DFT results

DFT (r2SCAN) predicts that Co2Ag3Al2 in P-1 has an electronic density of states near the Fermi level (within about 0.4 eV) of 0.621 states/eV per atom.
r2SCAN+rVV10 predicts that NbW2MoTe8 in Pmm2 (remark: doubtful: the average over energy may be far from the value at the Fermi level itself, and can even change the other way) has an electronic density of states near the Fermi level (within about 0.4 eV) of 0.320 states/eV per atom.
DFT (PBEsol) predicts that a neutral Ta vacancy (next to 3 C and 3 N) in TaNbCN in P3m1 (supercell of 48 atoms) has an electronic density of states near the Fermi level (within about 0.4 eV) of 0.358 states/eV per atom.
r2SCAN+rVV10 gives Cr substituting for Pd in PbPdO2 in Imma (1 in 8) an electronic density of states near the Fermi level (within about 0.4 eV) of 0.085 states/eV per atom, a degree of spin polarisation around EF of 15.31 %, a net spin magnetization integrated over the cell of 3.969 μ_B and a maximum atom-resolved spin moment of 3.012 μ_B.
BEEF-vdW predicts that a neutral Pd vacancy (next to 10 Au and 2 Pd) in Pd3Au7 in C2/m (supercell of 30 atoms) has an electronic density of states near the Fermi level (within about 0.4 eV) of 0.359 states/eV per atom.
MS0 gives a neutral La vacancy in LaScNiP2 in P6_3mc (supercell of 30 atoms) an electronic density of states near the Fermi level (within about 0.4 eV) of 0.386 states/eV per atom.
GFN1-xTB (tight binding) predicts that Ge substituting for Si (site 3 of 3) in NbSi7C8 in P-4m2 (1 in 14) has an electronic density of states near the Fermi level (within about 0.4 eV) of 0.342 states/eV per atom.
DFT (PBEsol) predicts that Pb substituting for Ti in TiAl2 in C2/m (1 in 18) (remark: doubtful: it relaxed to a cell whose proportions differ from the given one's by over 8%) has an electronic density of states near the Fermi level (within about 0.4 eV) of 0.511 states/eV per atom.